r²SCAN gives Sb on Si's site in ZrSi2 (Cmcm) (the lowest of the inequivalent sites) a QTAIM atomic charge q(Sb) of -0.55 e, a μ(Sb) of 0 μ_B, a relaxation volume of 10.0 Å^3, a closest Sb-Si contact of 2.74 Å and a closest Sb-Zr contact of 2.88 Å.
HISS predicts that one added water molecule (whole or as two hydroxyls) in amorphous In-Ga oxide (In:Ga = 2:1) (remark: a learned potential made the glass; not checked against measurements, and a related check on crystals missed) has a standard deviation over sites neighboring voids of the energy change on splitting the molecule into two hydroxyls of 0.47 eV.
HSE06 ΔSCF on r2SCAN+rVV10 geometries gives a surface Hf atom (bonded to 6 O, and to N of the adsorbate; 1.5 Å below the adsorbate-free surface's top heavy atom) beside reacted Al(NMe2)3 (turned into C6H19AlN3 (with H from the slab, on Hf and O)) on amorphous HfO2 with a surface OH density of 6.7 nm⁻² (at a coverage of 0.84/nm²) (remark: its lab check passed, but had no case like this; one small patch, and a learned potential made the glass; its calibration, in a metal, may not carry over; other products may be lower; less sure for a transition metal in a compound) a Hf 4f7/2 binding energy (referenced to the vacuum level of the adsorbate-free surface, calibrated to one measured line) of 21.12 eV.
r2SCAN with semicore states predicts that an In atom (bonded to 6 O at 2.08 to 2.41 Å) (the lower in coupling of 2 such) in non-crystalline In–Ga–Zn oxide with [In]:[Ga]:[Zn] = 2:3:1 (defect-free, melt-quenched sample 5) (remark: such values missed their lab check, which had only other elements; a learned potential made the glass) has a QCC C_Q for In-115 of -260 MHz.
HSE06+D3(BJ) predicts that interstitial H near the interface of amorphous SiO2 on monolayer MoS2 (7.7 Å into the amorphous SiO2 from interface 2, bonded to 1 O at charge +1, bonded to 1 Si at charge -1) (remark: one site in one model) has a total spin magnetic moment (q = 0) of 1 μ_B, an intrinsic atomic orbital (IAO) partial charge of H in charge state 0 of 0.01 e and a highest Hirshfeld atomic spin density, on H, q = 0 of 0.85 μ_B.
r²SCAN predicts that an ordered alloy with arsenic at a site fraction x = 1/16 on the molybdenum sublattice of molybdenum (Im-3m) (uncharged Mo15As ordered cell, symmetry Pm-3m, pulled along [100] under uniaxial stress) has a volume strain ε_V in tension at ε = 13.4% of 4.5 %, a volume strain ε_V in tension at ε = 15% of 4.6 % and a volume strain ε_V in tension at ε = 17.5% of 4.2 %.
r2SCAN+rVV10 predicts that an isolated slab with 6 metal-atom layers built from bulk P21/c HfO2 in the (-111) orientation (unpassivated, 44 Å² cell containing 2 In_Hf and 1 oxygen vacancy, dopants in the second cation layer from the surface) (remark: not checked against measurements; includes a move of the O vacancy to the surface) has a separation of the closest In–V_O pair of 4.70 Å and a bond-vector change averaged over bonds far from the dopants of 0.05 Å.
r2SCAN+rVV10 predicts that the reaction Si-Si + CH3OH → Si-OCH3 + H-Si of one molecule with one Si-Si bond in amorphous hydrogenated silicon carbide (a-SiC:H) containing 42 at.% hydrogen (Si40C44H60 model) (representative site, bond length 2.47 Å, first shell of attacked Si: 3 C + 1 Si, first shell of leaving Si: 3 C + 1 Si at 94°, 119°, 126° to the bond) (remark: not checked against measurements; the glass is a bond-switching model) has an initial-state energy (molecule next to the bond) referenced to the free gas and the bare glass of 1.96 eV.
PBEsol ΔSCF on r2SCAN+rVV10 geometries predicts that a C atom (bonded to 2 H, O and C; one of 3 alike) of intact adsorbed (3-aminopropyl)triethoxysilane on uncovered (0001) face of ruthenium (at a coverage of 0.63/nm²) (remark: its lab check passed, but had no case like this) has a BE(C 1s) relative to the Fermi edge with single-line experimental calibration of 286.47 eV.
ωB97M-V/SMD//B3LYP-D4 gives the Ge-Ge bond scission of the Ge model cluster Ge(GeH3)3-GeH3 by F⁻ in the presence of NH4⁺ in water (extra explicit H2O: 3, etchant: 1 mol/L, preassociated, pathway: direct, no adduct) (remark: this method missed its lab check) a free energy of the pre-reaction complex with respect to the isolated reactants at 25 °C of 27.0 kJ mol⁻¹, a G_rel of the intermediate after bond scission and attachment of a new group to the center (25 °C, reference: separated reactants) of 142.3 kJ mol⁻¹, a TS2 free energy referenced to the free reactants (H-transfer step, T = 25 °C) of 168.5 kJ mol⁻¹ and a Gibbs energy ΔG of the post-reactive complex relative to the reactants at infinite separation (25 °C) of 67.3 kJ mol⁻¹.
r2SCAN+rVV10 gives the band of the Hf-O stretch of OH bonded to Hf (mixed with the bend of OH bonded to Hf; the higher in wavenumber of 2 such; one mode per cell) at the reacting site before the step Hf-O-H* + HfCl4 → Hf-O-HfCl3* + HCl (earlier: HfCl4 binds at O-H and loses Cl as HCl, then H2O replaces the grafted group's Cl with OH, releasing HCl (three times)) on SiO2(101) (α-cristobalite, 4.9 single silanols/nm²) (supercell cross-section 1.6 nm²) an average bond length for the stretching mode of 1.987 Å and an interatomic force constant along the bond axis, from the Cartesian Hessian of 17.2 eV/Å².
r2SCAN+rVV10 gives a lone Sb ad-atom on Ta(110) an adatom–Ta bond length (shortest) at the lowest-barrier diffusion transition state of 2.75 Å, a z_TS − z_top(clean) for the lowest-barrier hop of 2.22 Å, a Bader charge at the saddle point of the lowest-barrier hop of -0.65 e and a magnitude of the adatom's Hirshfeld spin moment at the transition state of the lowest-barrier hop of 0.00 μ_B.
HSE06//r2SCAN+rVV10 gives the removal of one surface atom as CCl4(g) on initially bare 4H-SiC(11-20), after adsorbing 14.9 Cl per nm² (1.07 nm² cell) (remark: not checked against measurements; a rebuilt layer, which a real surface needn't reach; an upper bound) an E_rem, lowest value among the sites found, any ligands sourced from the surface of 6.22 eV.
r²SCAN gives an O atom (bonded to 2 In and 1 Zn; 3.01 Å from the defect) at an O vacancy (charge 0; the missing O was bonded to 3 In; nearest metals In at 1.6 Å, In at 2.0 Å, In at 2.4 Å, Zn at 3.1 Å and In at 3.5 Å) in amorphous indium zinc oxide with an atomic In:Zn ratio of 2:1 (remark: such values missed their lab check; a learned potential made the glass) a ¹⁷O quadrupole coupling constant (C_Q) of 4.35 MHz and a quadrupolar asymmetry of 0.56.
r2SCAN+rVV10//rev-vdW-DF2 predicts that the reaction SiH3N(CH3)2* → SiH2N(CH3)2* + H* on Ni/Si-terminated NiSi(111) precovered with 7.8 Ni per nm² (1.16 nm² cell) (remark: the same calculation in rev-vdW-DF2 missed its lab check on clean surfaces' barriers; an adsorbed state may be short-lived; it may split as it lands) has an E_a from the adsorbed reactant of 0.01 eV.
RPBE predicts that a single Ni adatom on bare TaC(100) (unreacted with the surface) (remark: the same calculation in r2SCAN+rVV10 missed its lab check) has an adatom adsorption energy vs. free atom, sign chosen so that positive means bound of 2.99 eV.